* dissociation of adsorbed SiFCH3 into SiCH3* and F* on Si-terminated CoSi2(111): harmonic transition-state theory on rev-vdW-DF2 (remark: this method missed its lab check on barriers) log10 k_fwd (s⁻¹) at 200 °C 4.3, log10 k_fwd (s⁻¹) at 300 °C 5.8, log10 k_fwd (s⁻¹) at 400 °C 6.9, base-10 logarithm of the per-site reverse rate constant in s⁻¹ at 300 °C and unit coverages 6.9
* aminated monoclinic HfO2(001), with 3.8 bridging NH2 and 3.8 bridging OH per nm², N atom (bonded to 2 H and C, and to Hf of the surface; donating an H bond to O) of intact adsorbed aniline, coverage 0.95 per nm²: r2SCAN on r2SCAN+rVV10 geometries (remark: the surface is metastable, as it has a lower form) Bader charge on N in the ground state -1.33 e, QTAIM charge of N in the presence of the core hole, including the hole's charge -1.31 e, adsorbate Bader electron gain in the core-hole state (overstates charge transfer) 0.16
* LuPtAs (space group P63/mmc), r2SCAN structure: r2SCAN+SOC + Boltzmann transport with a constant mean free path (remark: the same calculation in r2SCAN missed its lab check; so anisotropic that a polycrystal's value can lie far from the mean) ordinary low-field Hall coefficient R_H for B ∥ a at 295 K (negative for electrons) -5.55 ×10⁻¹⁰ m³/C, ordinary weak-field Hall coefficient at 295 K with the field along the c axis (negative for electron-like carriers) 25.2 ×10⁻¹⁰ m³/C, directional mean of the ordinary Hall coefficient for ω_cτ ≪ 1 at 295 K (R_H < 0 for electrons) 4.69 ×10⁻¹⁰ m³/C
* gas-phase bond cleavage in PI2⁻ yielding PI + I⁻: ωB97M-V//ωB97X-D3(BJ) (remark: not checked against measurements) dissociation energy D_0 1.17 eV
* reaction TiHCpCl2* → TiCpCl2* + H* on Al-terminated Al3Ti(110): r2SCAN+rVV10//rev-vdW-DF2 (remark: this method puts whole depositions too far uphill; may include the slab's own magnetism) ΔE of reaction with adsorbates at infinite separation 0.09 eV
* gas-phase dissociative ionization e⁻ + MeOCH2CH2OMe → CH3OCH2CH2OCH2 + H⁺ + 2 e⁻, parent molecule: 1,2-dimethoxyethane: PBE0-D3(BJ)//ωB97X-D3(BJ) E_th (thermochemical, 0 K) 17.56 eV
* Si2N2O (space group Cmc21), vacancy of Si, net spin 1 μB at charge +1 and 0 μB at charge 0: HSE (remark: such values missed their lab check) relaxation energy in charge state +1, from the equilibrium geometry of charge state 0 0.97 eV, Huang–Rhys factor for lattice relaxation after the charge-state change 0 → +1, evaluated in charge state +1 19, effective vibrational quantum ħΩ at charge +1 along the generalized coordinate Q between charge states +1 and 0 43 meV, relaxation energy in charge state 0, from the equilibrium geometry of charge state +1 1.19 eV, Huang–Rhys factor for lattice relaxation after the charge-state change +1 → 0, evaluated in charge state 0 22, effective vibrational quantum ħΩ at charge 0 along the generalized coordinate Q between charge states +1 and 0 46 meV
* gas-phase reaction SiH3Cl + H2O → SiH2Cl(OH) + H2: PBE0-D3(BJ) magnitude of the imaginary vibrational frequency at the first-order saddle point 1235 cm-1, length of the O-H bond being cleaved at the first-order saddle point 1.112 Å, length of the Si-H bond being cleaved at the first-order saddle point 1.721 Å, forming H-H bond length in the transition state 1.174 Å, Si···O separation in the TS structure for the nascent bond 1.820 Å